r2SCAN+rVV10 gives In(001)/Li$_{3}$Sb(100), fit 2 (remark: this method failed a lab check: work of separation) a work of separation of 0.828 J/m². r2SCAN+rVV10 gives Ti$_{2}$AlN(0001)/ZnCl$_{2}$(110) (remark: this method failed a lab check: work of separation) a work of separation of 2.17 J/m².